Computed values

crystal; space group; case; functional; computed min. direct gap [eV]
orthorhombic KGe3P3; Pmc21, #26; +2.4% (001) biaxial strain; HSE03; 1.437
tetragonal Hf2PbBaO6; P4/mmm, #123; -; GLLB-SC; 6.262